Q: What does DFT (PBEsol) give for an SnS-type monolayer of GeS (at +2% strain along the armchair axis with the other axis held, in a form that is relaxed from a start with the two planes slid opposite ways, and the metals close together between the chalcogens, on the polar form's lattice) (remark: not checked against measurements)?
A: The energy relative to the polar form is 40.22 meV per 4-atom cell.

Q: What does DFT (PBEsol) give for monolayer SnGeSSe in the SnS structure (Ge, Se above, Sn, S below) (in a form with the polar displacement along the diagonal, on its own relaxed lattice) (remark: not checked against measurements)?
A: The energy relative to the polar form is 4.30 meV per 4-atom cell.

Task: estimate the DFT (r2SCAN) result for one monolayer of Sn2SeTe in the SnS structure type, oriented with Sn,Se above and Sn,Te below (in a form with the polar displacement along the diagonal, on its own relaxed lattice) (remark: not checked against measurements).
Answer: energy relative to the polar form 29.29 meV per 4-atom cell

Q: What does DFT (LDA) give for ML SnS (SnS structure) (at -2% biaxial strain, in a form that is relaxed from a start with the two planes slid opposite ways, and the metals close together between the chalcogens, on the polar form's lattice) (remark: not checked against measurements; the gap closes, so it's sensitive to the k-mesh; it has no polar well)?
A: The energy relative to the polar form is 521.20 meV per 4-atom cell.